GGA-PBEsol run on KFeCl4 [P21/c] finished: net moment = 0.8 μB per atom
HISS run on (110)-oriented Tl2ReCl2Br4 surface [C2/m], 17.2 Å thick layer (remark: not the ground state) finished: net moment = 0.3 μB per atom
GGA-PBEsol run on (100)-oriented LaCo2AsN surface [Cmcm], 5.6 Å thick layer finished: net moment = 0.0 μB per atom
HSE03 run on Y3MnAl3Si2 [P-62m] (remark: not the ground state) finished: net moment = 0.3 μB per atom